thallium lead neptunium chloride (Tl$_{2}$PbNpCl$_{8}$) in P2/m was studied in r2SCAN+U, where its width of the fully spin-polarized energy window below the VBM equals 0.18 eV and its opposite-spin conduction band edge above the CBM equals 0.69 eV. As measured, CrAlGe (TiSi2 type, Fddd) has a saturation moment per atom of 0.137 μB (5 K, spontaneous moment). Within r2SCAN, CrAlGe in Fdd2 is found to have a net magnetic moment μ of 0.00 μ_B/atom.